GaMe adsorbed on α-cristobalite SiO2(101) with 4.9 single silanols per nm² (coverage 0.61 per nm², intact) was studied in RPBE-D3//r²SCAN+rVV10 (remark: the same calculation in r2SCAN+rVV10 missed its lab check; at best metastable, as a reacted form is lower in r2SCAN+rVV10), where its adsorption energy (negative if bound) equals -0.53 eV.
Within rev-vdW-DF2//r²SCAN+rVV10, Ta(NMe2)5 adsorbed on bare amorphous InGaZnO4 (coverage 0.86 × 10¹⁴ cm⁻², molecular state) (remark: not checked against measurements; partly dissociated, with a bond stretched by over 18%; one small patch, and a learned potential made the glass; at best metastable, as a reacted form is lower in r2SCAN+rVV10; a bond of the surface opens) is found to have an adsorption energy (negative if bound) of -2.94 eV.